[DFT-r2SCAN] half-Heusler niobium iron antimonide(1 1 0) slab, film thickness 8.3 Å: average nearest-neighbour interatomic distance = 2.435 Å, vertical distance between the film's topmost and bottommost nuclei = 6.681 Å, shortest interatomic distance = 2.333 Å
[DFT-r2SCAN] tetragonal PbSn₄Se₅(1 1 0) slab (space group I4/mmm, no. 139), film thickness 6.0 Å: average nearest-neighbour interatomic distance = 2.729 Å, vertical distance between the film's topmost and bottommost nuclei = 2.858 Å, shortest interatomic distance = 2.706 Å
[DFT-r2SCAN] IrPtGeSi (space group Pmn21), (100) surface, 3.6 Å film: average nearest-neighbour interatomic distance = 2.373 Å, vertical distance between the film's topmost and bottommost nuclei = 2.956 Å, shortest interatomic distance = 2.322 Å
[DFT-PBE] RhAuPb4 (space group I422), (100) surface, 7.1 Å film: average nearest-neighbour interatomic distance = 2.802 Å, vertical distance between the film's topmost and bottommost nuclei = 5.585 Å, shortest interatomic distance = 2.724 Å
[DFT-PBE] MnP-type nickel monosilicide(0 0 1) slab (space group Pnma, no. 62), film thickness 11.3 Å: average nearest-neighbour interatomic distance = 2.285 Å, vertical distance between the film's topmost and bottommost nuclei = 9.923 Å, shortest interatomic distance = 2.259 Å
[DFT-PBEsol] rhombohedral LiCd(101̄0) slab (space group R3̄m, no. 166), film thickness 4.3 Å: average nearest-neighbour interatomic distance = 2.862 Å, vertical distance between the film's topmost and bottommost nuclei = 2.859 Å, shortest interatomic distance = 2.752 Å
[DFT-PBE] indium antimonide(1 1 0) slab, film thickness 9.3 Å: average nearest-neighbour interatomic distance = 2.858 Å, vertical distance between the film's topmost and bottommost nuclei = 7.665 Å, shortest interatomic distance = 2.846 Å
[DFT-r2SCAN] tetragonal Cd₂ZnS₂Se(1 0 0) slab (space group I4̄m2, no. 119), film thickness 6.1 Å: average nearest-neighbour interatomic distance = 2.433 Å, vertical distance between the film's topmost and bottommost nuclei = 4.667 Å, shortest interatomic distance = 2.301 Å
[DFT-PBEsol] trigonal InGaN₂(112̄0) slab (space group P3m1, no. 156), film thickness 10.1 Å: average nearest-neighbour interatomic distance = 1.959 Å, vertical distance between the film's topmost and bottommost nuclei = 8.755 Å, shortest interatomic distance = 1.851 Å
[DFT (LDA)] FeB-type hafnium monosilicide(1 0 0) slab, film thickness 13.6 Å: average nearest-neighbour interatomic distance = 2.530 Å, vertical distance between the film's topmost and bottommost nuclei = 11.96 Å, shortest interatomic distance = 2.403 Å
[DFT-PBE] PbS (space group P63mc), (10-10) surface, 14.2 Å film: average nearest-neighbour interatomic distance = 2.812 Å, vertical distance between the film's topmost and bottommost nuclei = 12.80 Å, shortest interatomic distance = 2.750 Å
[PBE+D3(BJ)] tetragonal Ca₂CuO₂Br₂ (space group I4/mmm, no. 139), sheet, 3-layer: average nearest-neighbour interatomic distance = 2.384 Å, thickness between the outermost atoms = 23.06 Å
[DFT-PBE] HfZrC2 (space group P4/mmm), (110) surface, 4.7 Å film: average nearest-neighbour interatomic distance = 2.216 Å, vertical distance between the film's topmost and bottommost nuclei = 2.244 Å, shortest interatomic distance = 2.203 Å
[DFT-PBEsol] monoclinic RbLiF₂(0 0 1) slab (space group C2/c, no. 15), film thickness 11.6 Å: average nearest-neighbour interatomic distance = 2.045 Å, vertical distance between the film's topmost and bottommost nuclei = 10.49 Å, shortest interatomic distance = 1.746 Å
[DFT-PBE] rhombohedral Pb₂SSe(112̄0) slab (space group R3̄m, no. 166), film thickness 8.6 Å: average nearest-neighbour interatomic distance = 2.789 Å, vertical distance between the film's topmost and bottommost nuclei = 6.485 Å, shortest interatomic distance = 2.750 Å
[DFT-PBE] rhombohedral barium carbonate(112̄0) slab (space group R3m, no. 160), film thickness 10.8 Å: average nearest-neighbour interatomic distance = 1.589 Å, vertical distance between the film's topmost and bottommost nuclei = 9.377 Å, shortest interatomic distance = 1.291 Å
[DFT-PBE] monoclinic Li₃Zn₂SbO₆(0 1 0) slab (space group C2/m, no. 12), film thickness 13.7 Å: average nearest-neighbour interatomic distance = 2.035 Å, vertical distance between the film's topmost and bottommost nuclei = 11.97 Å, shortest interatomic distance = 1.930 Å
[DFT-PBE] MnP-type PdSi (space group Pnma), (100) surface, 8.4 Å film: average nearest-neighbour interatomic distance = 2.429 Å, vertical distance between the film's topmost and bottommost nuclei = 7.407 Å, shortest interatomic distance = 2.388 Å
[DFT-PBE] GeTiO4 (space group Cmmm), (100) surface, 13.0 Å film: average nearest-neighbour interatomic distance = 1.865 Å, vertical distance between the film's topmost and bottommost nuclei = 12.43 Å, shortest interatomic distance = 1.808 Å
[DFT-PBEsol] Al2CS (space group P3m1), (11-20) surface, 8.6 Å film: average nearest-neighbour interatomic distance = 2.005 Å, vertical distance between the film's topmost and bottommost nuclei = 7.374 Å, shortest interatomic distance = 1.836 Å
[DFT-PBE] As₄SO₂Se₃, sheet: average nearest-neighbour interatomic distance = 2.226 Å, thickness between the outermost atoms = 5.244 Å, cell parameter a = 3.534 Å, b-axis lattice constant = 9.273 Å, average distance from S to the nearest atom = 2.407 Å, average distance from O to the nearest atom = 1.862 Å
[DFT (LDA)] TaTiSi2 (space group Cmmm), (010) surface, 11.1 Å film: average nearest-neighbour interatomic distance = 2.550 Å, vertical distance between the film's topmost and bottommost nuclei = 8.927 Å, shortest interatomic distance = 2.519 Å
[DFT-PBE] Pt2GeSi (space group Pmma), (100) surface, 9.9 Å film: average nearest-neighbour interatomic distance = 2.474 Å, vertical distance between the film's topmost and bottommost nuclei = 7.738 Å, shortest interatomic distance = 2.429 Å
[DFT-PBEsol] TiTaC (space group R3m), (11-20) surface, 7.7 Å film: average nearest-neighbour interatomic distance = 2.076 Å, vertical distance between the film's topmost and bottommost nuclei = 6.153 Å, shortest interatomic distance = 2.027 Å